RbKBrI (P4/mmm), Se substituting for I, 1 in 8 by DFT-LDA (remark: doubtful: it includes the strain energy of another functional's geometry) → substitution energy 3.18 eV
fluorite-type NiSi2, Ti-on-Si substitution (TiSi), 1 out of 16 by SCAN (remark: doubtful: it includes the strain energy of another functional's geometry) → substitution energy -0.73 eV
TiPtSi2 (titanium platinum silicide) (Pmn21), Ge-on-Si substitution (GeSi) (next to 4 Pt, 3 Si and 3 Ti), 1 out of 16 by r²SCAN+D3(BJ)-ATM (remark: doubtful: it includes the strain energy of another functional's geometry) → substitution energy 0.59 eV
Ta3Sn (Pm-3n), Ca substituting for Sn, 1 in 8 by BLYP (remark: doubtful: it includes the strain energy of another functional's geometry) → substitution energy 2.18 eV
BaPtN (barium platinum nitride) (P42/mmc), Au-on-Pt substitution (AuPt), 1 out of 8 by GAM → substitution energy 1.35 eV
Sn3PtS6Te2 (Cm), Al substituting for Sn (next to 4 S and 2 Te), 1 in 12 by hybrid DFT (HSE06) (remark: doubtful: it includes the strain energy of another functional's geometry) → substitution energy -0.99 eV
W2N3 (tungsten nitride) (Cm), Mo-on-W substitution (MoW) (site 1 of 3), 1 out of 12 by r²SCAN+rVV10 → substitution energy -0.06 eV
Ba2MgSbO6 (Fm-3m), Mn-on-Sb substitution (MnSb), 1 out of 4 by hybrid DFT (HSE06) (remark: doubtful: the cells may be in different spin or electronic states, so their differences needn't come from the stated change) → substitution energy 1.15 eV